CrTiO₃ (Cc), share: 10
functional: HSE06 with 10% exact exchange
band gap by HSE06 with 10% exact exchange: 0.12 eV

K₂AgTaS₄ (Fddd)
functional: r2SCAN+rVV10
energy of formation: -1.18 eV/atom

Li₂CrO₃ (C2/m)
functional: r2SCAN+U
largest atomic moment: 1.67 μB
magnetisation: 0.00 T
lead of parallel spins over the best other order: -5 meV per magnetic atom

BaMn₂O₂(AsO₄) (I4mm)
functional: r²SCAN
volume: 12.0 Å³/atom

CoFeN (P4mm)
functional: r²SCAN
density: 7.24 g/cm³
energy above competing phases: 200 meV/atom
cohesive energy: 4.68 eV/atom
states at Fermi level: 0.52 per eV per atom

C14 ZrV₂
functional: r²SCAN
energy of formation: 0.05 eV/atom

Ti₆GaAl (P6̄m2)
functional: GGA-PBE
energy of formation: -0.30 eV/atom

Li₂HfN₂ (P6₃mc)
functional: r²SCAN
energy of formation: -1.18 eV/atom

LiAlB₄ (P6/mmm)
functional: GGA-PBE
density: 2.46 g/cm³
energy above competing phases: 66 meV/atom
cohesive energy: 5.13 eV/atom
states at Fermi level: 0.20 per eV per atom

La₂AlGe₂ (Immm)
functional: GGA-PBEsol
volume: 23.7 Å³/atom

actinium oxyiodide (P4/nmm)
functional: rev-vdW-DF2
energy of formation: -2.90 eV/atom

La₂Ti₂Ta₂N₅ (R3̄m)
functional: r²SCAN
density: 9.36 g/cm³
energy above competing phases: 104 meV/atom
cohesive energy: 6.63 eV/atom
states at Fermi level: 0.31 per eV per atom